DFT results

Task: estimate the rev-vdW-DF2 result for Hdmap adsorbed on Cu(111) (Hdmap: 1-dimethylamino-2-propanol).
Answer: smallest bond length between N of the adsorbate and Cu of the surface 2.28 Å, intramolecular C–C bond length of the adsorbed species 1.52 Å, C–O bond distance in the adsorbate 1.43 Å and length of the longest C-N bond within the adsorbed species 1.49 Å